Computed values

At the r2SCAN+rVV10 level, tetragonal PbZrO$_4$ (P-42$_1$m) shows a maximum acousto-optical figure of merit n⁶p²/(ρv³) for longitudinal sound waves of 2.87 10⁻¹⁵ s³/kg, a max. Brillouin FOM (n⁷p²/ρv) of 256.4 10⁻⁹ m² s/kg, a pressure derivative of the average refractive index (dn/dP) of -1.46 10⁻³ per GPa and a stress-optical constant C$_{max}$ of 3.15 per TPa.
At the HSE06 hybrid DFT level, rhombohedral NaHoSe$_2$ (R-3m) (remark: 4f levels left out) shows a theoretical energy band gap of 2.7 eV.